According to ωB97M-V/SMD//B3LYP-D4, the fourth transition state in the aqueous cleavage of the Si-N bond of Si(OSiH3)2(NH2)-NHSiH3 (a cluster model of silicon oxynitride) by HF with HCl (3 further explicit waters, etchant at 1 mol/L, its parts already together, associative path; at this point: Si-N breaks) has a Wiberg bond index (WBI) for the Si-N bond to the departing group of 0.03, an IAO atomic charge at the Si centre of 1.92 e and an IAO-derived partial atomic charge on the N being displaced of -1.03 e.
According to ωB97M-V/SMD//B3LYP-D4, the second intermediate in the aqueous cleavage of the Si-N bond of Si(OH)F2-NHSiH3 (a cluster model of silicon nitride) by HF2⁻ with NH4⁺ (3 further explicit waters, etchant at 1 mol/L, its parts already together, associative path; at this point: adduct) has a Wiberg bond index (WBI) for the Si-N bond to the departing group of 0.44, an IAO atomic charge at the Si centre of 2.00 e and an IAO-derived partial atomic charge on the N being displaced of -0.95 e.
According to ωB97M-V/SMD//B3LYP-D4, the first activated complex in the rupture of the Si–N linkage of Si(OH)2F-NHSiH3 (cluster representing silicon nitride) by H2O with the participation of NH3 in the aqueous phase (3 further explicit waters, etchant at 1 mol/L, associative path; at this point: Si-O forms and H transfer) has a Wiberg bond index (WBI) for the Si-N bond to the departing group of 0.75, an IAO atomic charge at the Si centre of 1.90 e, an IAO-derived partial atomic charge on the N being displaced of -1.19 e and a Wiberg index of the developing Si···O bond of 0.19.
At the ωB97M-V/SMD//B3LYP-D4 level, the seventh transition state in the aqueous cleavage of the Si-N bond of Si(NH2)3-N(SiH3)2 (a cluster model of silicon nitride) by HF with H3PO4 (3 further explicit waters, etchant at 1 mol/L, its parts already together, associative path; at this point: Si-O breaks) shows a Wiberg bond index (WBI) for the Si-N bond to the departing group of 0.73, an IAO atomic charge at the Si centre of 1.73 e and an IAO-derived partial atomic charge on the N being displaced of -1.33 e.
According to ωB97M-V/SMD//B3LYP-D4, the first intermediate of Si-N bond cleavage by OH⁻ in the silicon nitride cluster model Si(NH2)3-NH2 in aqueous solution (4 further explicit waters, etchant at 1 mol/L, associative path; at this point: adduct) has a Wiberg bond index (WBI) for the Si-N bond to the departing group of 0.57, an IAO atomic charge at the Si centre of 1.69 e, an IAO-derived partial atomic charge on the N being displaced of -0.98 e and a WBI of the newly formed Si–O bond of 0.49.
According to ωB97M-V/SMD//B3LYP-D4, the fourth transition state in the aqueous cleavage of the Si-N bond of SiF3-NHSiH3 (a cluster model of silicon nitride) by acid hydrolysis with H3O⁺ (2 further explicit waters, etchant at 1 mol/L, associative path; at this point: Si-O breaks and H transfer) has a Wiberg bond index (WBI) for the Si-N bond to the departing group of 0.49, an IAO atomic charge at the Si centre of 1.99 e and an IAO-derived partial atomic charge on the N being displaced of -0.93 e.
At the ωB97M-V/SMD//B3LYP-D4 level, the third reaction intermediate for H2F3⁻-induced rupture of the Si-N bond in a Si(NH2)F2-N(SiH3)2 cluster representing silicon nitride, in aqueous solution (3 further explicit waters, etchant at 1 mol/L, associative path; at this point: adduct) shows a Wiberg bond index (WBI) for the Si-N bond to the departing group of 0.60, an IAO atomic charge at the Si centre of 1.91 e and an IAO-derived partial atomic charge on the N being displaced of -1.33 e.
At the ωB97M-V/SMD//B3LYP-D4 level, the third reaction intermediate for H2F3⁻-induced rupture of the Si-N bond in a Si(NHSiH3)2(NH2)-NHSiH3 cluster representing silicon nitride, in aqueous solution (3 further explicit waters, etchant at 1 mol/L, associative path; at this point: adduct) shows a Wiberg bond index (WBI) for the Si-N bond to the departing group of 0.56, an IAO atomic charge at the Si centre of 1.76 e, an IAO-derived partial atomic charge on the N being displaced of -0.99 e and a WBI of the newly formed Si–F bond of 0.44.
According to ωB97M-V/SMD//B3LYP-D4, the first intermediate in the aqueous cleavage of the Si-N bond of Si(OSiH3)2(NH2)-NHSiH3 (a cluster model of silicon oxynitride) by HF with H3PO4 (3 further explicit waters, etchant at 1 mol/L, its parts already together, associative path; at this point: adduct) has a Wiberg bond index (WBI) for the Si-N bond to the departing group of 0.80, an IAO atomic charge at the Si centre of 1.80 e and an IAO-derived partial atomic charge on the N being displaced of -1.17 e.
According to ωB97M-V/SMD//B3LYP-D4, the third transition state of HF2⁻ attack on the silicon nitride model cluster SiF3-N(SiH3)2 in aqueous solution (Si–N cleavage pathway) (1 further explicit water, etchant at 1 mol/L, associative path; at this point: Si-N breaks) has a Wiberg bond index (WBI) for the Si-N bond to the departing group of 0.08, an IAO atomic charge at the Si centre of 2.03 e and an IAO-derived partial atomic charge on the N being displaced of -1.16 e.
According to ωB97M-V/SMD//B3LYP-D4, the third transition state in the aqueous cleavage of the Si-N bond of Si(NH2)2(OH)-NHSiH3 (a cluster model of silicon nitride) by H3PO4 (1 further explicit water, etchant at 1 mol/L, associative path; at this point: H transfer) has a Wiberg bond index (WBI) for the Si-N bond to the departing group of 0.60, an IAO atomic charge at the Si centre of 1.78 e and an IAO-derived partial atomic charge on the N being displaced of -1.08 e.
According to ωB97M-V/SMD//B3LYP-D4, the third intermediate (INT3) in the aqueous NH3 cleavage of the Si-O bond of Si(OSiH3)3-OH, a cluster model of SiO2 (3 further explicit waters, etchant at 1 mol/L, associative path; at this point: adduct) (remark: a structure keeps a stray imaginary mode) has a WBI of the newly formed Si–N bond of 0.77.
According to ωB97M-V/SMD//B3LYP-D4, transition state 1 of Si-N bond cleavage in Si(NH2)F2-NHSiH3, modelling silicon nitride, by H3PO4 with the H3O⁺ cation in water (3 further explicit waters, etchant at 1 mol/L, its parts already together, associative path; at this point: Si-O forms) (remark: the vibrations don't confirm a saddle) has a Wiberg bond index (WBI) for the Si-N bond to the departing group of 0.90, an IAO atomic charge at the Si centre of 2.02 e and an IAO-derived partial atomic charge on the N being displaced of -1.21 e.
According to ωB97M-V/SMD//B3LYP-D4, the fourth transition state (TS4) of NH3 attack on the Si-N bond of the silicon nitride model cluster Si(NH2)3-NH2 in water (3 further explicit waters, etchant at 1 mol/L, associative path; at this point: Si-N breaks) has a Wiberg bond index (WBI) for the Si-N bond to the departing group of 0.19, an IAO atomic charge at the Si centre of 1.70 e and an IAO-derived partial atomic charge on the N being displaced of -0.81 e.